DFT results

Task: estimate the ωB97X-D3(BJ) result for gaseous ScCl2(OEt)⁺ (doublet, cation of: dichloro(ethoxo)scandium).
Answer: center–ligand internuclear distance R(Sc–Cl) 2.218 Å, Sc-O internuclear distance 2.074 Å, Cl–Sc–Cl angle 120 ° and Cl–Sc–O valence angle 106 °